Simulation summary

- orthorhombic Ir1 Si1 (Pnma), point defect P_i, a further low-energy defect structure, host Si dislodged to an off-lattice position by P taking its site, 6 Ir and 2 Si around the P atom, which lies 0.14 Å from the closest ideal Si site: DFT (r2SCAN) shortest P-Ir distance 2.31 Å, shortest P-Si distance 2.67 Å